TASK run on P on Si's site near the interface of nitrided SiO2 on the polar faces of 4H-SiC, 0.7 Å deep on the 4H-SiC side of interface 1, nitrided SiO2/Si-face 4H-SiC(0001) (remark: one site in one model; shallow levels aren't counted) finished: stable charge state at the VBM of 4H-SiC = 1 e, equilibrium defect charge with E_F aligned to the bottom of the conduction band of 4H-SiC = -1 e